* MnSe4V2 [C2/m, #12]: r²SCAN distance to the next valence band of its spin 0.10 eV
* CeCs3S6Sc2 [C2/m, #12]: r²SCAN+rVV10 distance to the next valence band of its spin 1.96 eV, distance to the valence top of the other spin 1.93 eV
* CoK2O4Si [Pca2_1, #29]: r²SCAN+U distance to the next valence band of its spin 0.00 eV
* CrH6K3O6 [R-3c, #167]: r²SCAN+U distance to the next valence band of its spin 0.00 eV
* CdCl6CrCs [P312, #149]: r²SCAN+U+rVV10 distance to the next valence band of its spin 0.01 eV
* CoF6MgZn [P-31c, #163]: r²SCAN+U distance to the next valence band of its spin 0.00 eV, distance to the valence top of the other spin 0.80 eV
* CdFeO8Pa2 [I-4, #82]: r²SCAN distance to the next valence band of its spin 0.03 eV
* Mn4Nb2O9 [Cc, #9]: r²SCAN+U distance to the next valence band of its spin 0.03 eV
* CrSc2Se6Tl3 [C2/m, #12]: r²SCAN+rVV10 distance to the next valence band of its spin 0.88 eV
* CdCl2-type nickel iodide [R-3m, #166]: r²SCAN+U+rVV10 distance to the next valence band of its spin 0.00 eV
* CsIrO6Pa [Imma, #74]: r²SCAN distance to the next valence band of its spin 0.00 eV
* β-CeOPZn: r²SCAN distance to the next valence band of its spin 0.00 eV
* SrCuCmS3 [Cmcm]: r²SCAN distance to the next valence band of its spin 0.00 eV
* Ba3Br8Eu [I4/mmm, #139]: r²SCAN+rVV10 distance to the next valence band of its spin 0.03 eV
* Na5NiO2S [P4/mmm]: r²SCAN distance to the next valence band of its spin 0.31 eV
* MnN5Sr6 [P6_3/mcm, #193]: r²SCAN distance to the next valence band of its spin 0.00 eV